Calculated properties

At the DFT-r2SCAN level, the (0001) surface of Ni3Sn (P63/mmc) (6.3 Å film) (remark: doubtful: it includes the strain energy of another functional's geometry) shows a surface energy of 1.55 J/m².

At the DFT (LDA) level, SnHfZn2O6 (R3) shows a theoretical widest gap near the Fermi level of 2.764 eV and a theoretical gap between filled and empty levels of 2.764 eV.